Calculated properties

| Compound | System | Theory | Remark | Result |
|---|---|---|---|---|
| w-GaN:Gd with Gd at 8.33% of cation sites | (0001) film, -3% biaxial strain, Ga44Gd4N48 SQS cell, homogeneous polarization switching via the h-BN-like structure | r²SCAN+rVV10 | not checked against measurements | ΔEsw (switching barrier) 599.7 meV per formula unit; ΔE(reversed − initial), same dopant site occupancy 0.3 meV per formula unit |
| w-GaN:Sc with Sc at 8.33% of cation sites | (0001) film, +1% biaxial strain, Ga44Sc4N48 SQS cell, homogeneous polarization switching via the h-BN-like structure | DFT-LDA | not checked against measurements | ΔEsw (switching barrier) 458.6 meV per formula unit; ΔE(reversed − initial), same dopant site occupancy -0.1 meV per formula unit |
| polar orthorhombic (Pca21) HfO2 with Gd on 6.25% of the cation sites, Si on 3.12% of the cation sites and compensating vacancies on 1.56% of the O sites | stress-free, one quasi-random Hf29Gd2SiO63 cell, uniform polarization reversal with oxygen crossing the cation planes, through Pbcm | DFT-LDA | not checked against measurements | ΔEsw (switching barrier) 139.0 meV per formula unit; ΔE(reversed − initial), same dopant site occupancy 11.7 meV per formula unit; spontaneous polarization Ps (half the switched charge along c) 70.3 μC cm⁻² |
| polar orthorhombic (Pca21) ZrO2 with La on 12.5% of the cation sites and compensating vacancies on 3.12% of the O sites, with the dopants filling adjacent cation planes in turn, normal to the polar phase's b axis | stress-free, Zr28La4O62 cell, lowest unconstrained path found for polarization reversal in 32 formula units | DFT-LDA | not checked against measurements | ΔEsw (switching barrier) 33.9 meV per formula unit |
| Al- and F-doped o-Hf0.5Zr0.5O2 (Pca2₁), Al on 3.12% of cation sites and F on 1.56% of anion sites | 0 GPa, one Zr16Hf15AlO63F quasirandom supercell, lowest of the unconstrained ferroelectric switching paths found, 32 formula units | DFT (PBEsol) | not checked against measurements | ΔEsw (switching barrier) 45.4 meV per formula unit |
| polar orthorhombic (Pca21) ZrO2 with Y on 6.25% of the cation sites and Nb on 6.25% of the cation sites | 0 GPa, one Zr28Y2Nb2O64 quasirandom supercell, lowest of the unconstrained ferroelectric switching paths found, 32 formula units | r2SCAN meta-GGA | not checked against measurements; its saddle is one of uniform reversal | ΔEsw (switching barrier) 26.1 meV per formula unit |
| wurtzite-type GaN | (0001) epitaxial film, biaxial strain of -3%, spatially uniform P reversal passing through hexagonal BN-like layers | r²SCAN+rVV10 | not checked against measurements | ΔEsw (switching barrier) 720.8 meV per formula unit |
| polar Pca2₁ phase of ZrO2 with 6.25 cat.% Yb and compensating vacancies on 1.56% of O sites | stress-free, single Zr30Yb2O63 special quasirandom structure, collective polarization reversal through the nonpolar tetragonal intermediate | r2SCAN meta-GGA | not checked against measurements | ΔEsw (switching barrier) 29.9 meV per formula unit; ΔE(reversed − initial), same dopant site occupancy 9.9 meV per formula unit; spontaneous polarization Ps (half the switched charge along c) 46.9 μC cm⁻² |
| polar orthorhombic (Pca21) Hf0.5Zr0.5O2 with Si on 6.25% of the cation sites | (111) layer under equibiaxial strain of -2%, one Hf15Zr15Si2O64 special quasi-random cell, domain-wall-free switching with interchange of spacer and polar sublayers | r²SCAN+rVV10 | not checked against measurements; the path passes a structure below both polar states | ΔEsw (switching barrier) 11.7 meV per formula unit |
| polar orthorhombic (Pca21) ZrO2 with Ce on 6.25% of the cation sites | (001) layer under equibiaxial strain of +1%, one Zr30Ce2O64 special quasi-random cell, domain-wall-free switching with interchange of spacer and polar sublayers | DFT-LDA | not checked against measurements | ΔEsw (switching barrier) 32.1 meV per formula unit; ΔE(reversed − initial), same dopant site occupancy 0.0 meV per formula unit; spontaneous polarization Ps (half the switched charge along c) 50.5 μC cm⁻² |
| polar orthorhombic (Pca21) HfO2 with In on 6.25% of the cation sites and Nb on 6.25% of the cation sites | zero stress, single Hf28In2Nb2O64 SQS cell, homogeneous polarization switching with polar and spacer layers interchanged | r²SCAN+rVV10 | not checked against measurements | ΔEsw (switching barrier) 77.6 meV per formula unit; ΔE(reversed − initial), same dopant site occupancy 1.1 meV per formula unit; spontaneous polarization Ps (half the switched charge along c) 54.3 μC cm⁻² |
| AlN (wurtzite), Mg content 16.7% and Ta content 8.33% of cation sites | zero stress, single Al36Mg8Ta4N48 SQS, homogeneous polarization switching via the nonpolar h-BN-like phase | HSE06 on r²SCAN+rVV10 geometries | not checked against measurements | ΔEsw (switching barrier) 133.9 meV per formula unit |
| wurtzite AlN with In on 16.7% of the cation sites | (0001) film at -3% biaxial strain, one quasi-random Al40In8N48 cell, uniform polarization reversal through the layered hexagonal structure | r²SCAN+rVV10 | not checked against measurements | ΔEsw (switching barrier) 723.4 meV per formula unit; ΔE(reversed − initial), same dopant site occupancy 0.5 meV per formula unit; spontaneous polarization Ps (half the switched charge along c) 144.9 μC cm⁻² |
| Ta- and N-doped o-ZrO2 (Pca2₁), Ta on 12.5% of cation sites and N on 6.25% of anion sites | zero stress, single Zr28Ta4O60N4 SQS, homogeneous polarization switching via Pbcm, O ions crossing the cation planes | r2SCAN meta-GGA | not checked against measurements | ΔEsw (switching barrier) 129.3 meV per formula unit; ΔE(reversed − initial), same dopant site occupancy 11.2 meV per formula unit; spontaneous polarization Ps (half the switched charge along c) 67.2 μC cm⁻² |
| polar orthorhombic (Pca21) Hf0.5Zr0.5O2 with Ti on 6.25% of the cation sites | (111) film with εxx = εyy = 0% in the film plane, one Hf15Zr15Ti2O64 SQS supercell, homogeneous reversal via space group Pbcm, O atoms traversing the cation planes | r2SCAN meta-GGA | not checked against measurements | ΔEsw (switching barrier) 151.3 meV per formula unit; ΔE(reversed − initial), same dopant site occupancy 0.6 meV per formula unit; spontaneous polarization Ps (half the switched charge along c) 70.6 μC cm⁻² |
| polar orthorhombic (Pca21) HfO2 with V on 3.12% of the cation sites and N on 1.56% of the anion sites | stress-free, one quasi-random Hf31VO63N cell, uniform polarization reversal through the tetragonal structure | HSE06 on r²SCAN+rVV10 geometries | not checked against measurements; the tetragonal structure is distorted | ΔEsw (switching barrier) 73.4 meV per formula unit |
| wurtzite-type ZnO | (0001) epitaxial film, biaxial strain of -3%, spatially uniform P reversal passing through hexagonal BN-like layers | DFT-LDA | not checked against measurements | ΔEsw (switching barrier) 490.4 meV per formula unit |
| polar orthorhombic (Pca21) Hf0.5Zr0.5O2 with Lu on 3.12% of the cation sites and Ta on 3.12% of the cation sites | 0 GPa, one Hf15Zr15LuTaO64 quasirandom supercell, lowest of the unconstrained ferroelectric switching paths found, 32 formula units | r²SCAN+rVV10 | not checked against measurements | ΔEsw (switching barrier) 54.5 meV per formula unit |
| wurtzite AlN:La with 16.7% cation substitution and La columns running along the c axis | zero stress, Al40La8N48 supercell, lowest-energy unconstrained polarization switching path found for 48 formula units | r2SCAN meta-GGA | not checked against measurements | ΔEsw (switching barrier) 80.9 meV per formula unit |
| w-GaN:Lu with Lu at 50% of cation sites | zero stress, single Ga24Lu24N48 SQS, homogeneous polarization switching via the nonpolar h-BN-like phase | DFT (PBEsol) | not checked against measurements | ΔEsw (switching barrier) 115.6 meV per formula unit; ΔE(reversed − initial), same dopant site occupancy 3.6 meV per formula unit; spontaneous polarization Ps (half the switched charge along c) 96.2 μC cm⁻² |
| polar Pca2₁ phase of ZrO2 with 6.25 cat.% Sc and compensating vacancies on 1.56% of O sites | (111) layer under equibiaxial strain of +2%, one Zr30Sc2O63 special quasi-random cell, domain-wall-free switching with interchange of spacer and polar sublayers | DFT-LDA | not checked against measurements | ΔEsw (switching barrier) 17.2 meV per formula unit; ΔE(reversed − initial), same dopant site occupancy 7.5 meV per formula unit; spontaneous polarization Ps (half the switched charge along c) 45.6 μC cm⁻² |
| polar orthorhombic (Pca21) HfO2 with Ti on 6.25% of the cation sites | (111) film with εxx = εyy = -3% in the film plane, one Hf30Ti2O64 SQS supercell, all polar units switched together via the tetragonal phase | r2SCAN meta-GGA | not checked against measurements | ΔEsw (switching barrier) 35.1 meV per formula unit; ΔE(reversed − initial), same dopant site occupancy -4.3 meV per formula unit; spontaneous polarization Ps (half the switched charge along c) 57.6 μC cm⁻² |
| Y- and F-doped o-ZrO2 (Pca2₁), Y on 6.25% of cation sites and F on 3.12% of anion sites | 0 GPa, one Zr30Y2O62F2 quasirandom supercell, lowest of the unconstrained ferroelectric switching paths found, 32 formula units | HSE06 on r²SCAN+rVV10 geometries | not checked against measurements; its saddle is one of uniform reversal | ΔEsw (switching barrier) 39.9 meV per formula unit |
| polar Pca2₁ phase of Hf0.5Zr0.5O2 with 6.25 cat.% Sc and compensating vacancies on 1.56% of O sites | (111) layer under equibiaxial strain of +2%, one Hf15Zr15Sc2O63 special quasi-random cell, domain-wall-free switching with interchange of spacer and polar sublayers | HSE06 on r²SCAN+rVV10 geometries | not checked against measurements | ΔEsw (switching barrier) 31.8 meV per formula unit |
| wurtzite AlN:La with 25% cation substitution and La columns running along the c axis | zero stress, Al36La12N48 supercell, homogeneous polarization switching via the layered hexagonal phase | r²SCAN+rVV10 | not checked against measurements | ΔEsw (switching barrier) 335.1 meV per formula unit; ΔE(reversed − initial), same dopant site occupancy -0.1 meV per formula unit; spontaneous polarization Ps (half the switched charge along c) 114.7 μC cm⁻² |
| polar Pca2₁ phase of ZrO2 with 6.25 cat.% Gd and compensating vacancies on 1.56% of O sites | (001) epitaxial film, +2% biaxial strain, alloy modeled by one Zr30Gd2O63 SQS, polarization reversal of 32 formula units along the lowest path found without constraints | HSE06 on r²SCAN+rVV10 geometries | not checked against measurements; the path passes a structure below both polar states | ΔEsw (switching barrier) 4.7 meV per formula unit |
| w-AlN:Sc with Sc at 41.7% of cation sites | (0001) epitaxial film, +2% biaxial strain, alloy modeled by one Al28Sc20N48 SQS, polarization reversal of 48 formula units along the lowest path found without constraints | r2SCAN meta-GGA | not checked against measurements | ΔEsw (switching barrier) 36.1 meV per formula unit |
| HfO2 (polar orthorhombic, Pca2_1) co-doped with La on 6.25% and Sc on 6.25% of cation sites, with charge-compensating vacancies on 3.12% of the O sublattice | zero stress, single Hf28La2Sc2O62 SQS, homogeneous polarization switching via Pbcm, O ions crossing the cation planes | r2SCAN meta-GGA | not checked against measurements | ΔEsw (switching barrier) 153.5 meV per formula unit; ΔE(reversed − initial), same dopant site occupancy -4.3 meV per formula unit; spontaneous polarization Ps (half the switched charge along c) 67.1 μC cm⁻² |
| polar Pca2₁ phase of HfO2 with 3.12 cat.% Be and compensating vacancies on 1.56% of O sites | zero stress, single Hf31BeO63 SQS cell, homogeneous polarization switching with polar and spacer layers interchanged | HSE06 on r²SCAN+rVV10 geometries | not checked against measurements; may be too low, as this method's own top may lie elsewhere; another path to the same state is lower | ΔEsw (switching barrier) 41.5 meV per formula unit |
| HfO2:Al (Pca2₁, Al on 12.5% of cation sites, 3.12% of O sites vacant for charge balance), dopants filling adjacent (010) cation planes in turn | polarization flipped uniformly in a stress-free Hf28Al4O62 cell, polar layers and nonpolar spacers trading roles | HSE06 on r²SCAN+rVV10 geometries | not checked against measurements; includes an atom's hop to another site; may be too low, as this method's own top may lie elsewhere; another path to the same state is lower | ΔEsw (switching barrier) 47.9 meV per formula unit |
| AlN (wurtzite), Zn content 8.33% and Si content 8.33% of cation sites | (0001) epitaxial film, -1% biaxial strain, alloy modeled by one Al40Zn4Si4N48 SQS, polarization reversal of 48 formula units along the lowest path found without constraints | DFT-LDA | not checked against measurements | ΔEsw (switching barrier) 95.2 meV per formula unit |
| polar orthorhombic (Pca21) ZrO2 with Sc on 6.25% of the cation sites and Ta on 6.25% of the cation sites | zero stress, single Zr28Sc2Ta2O64 SQS, homogeneous polarization switching via Pbcm, O ions crossing the cation planes | DFT (PBEsol) | not checked against measurements | ΔEsw (switching barrier) 131.0 meV per formula unit; ΔE(reversed − initial), same dopant site occupancy 0.3 meV per formula unit; spontaneous polarization Ps (half the switched charge along c) 66.8 μC cm⁻² |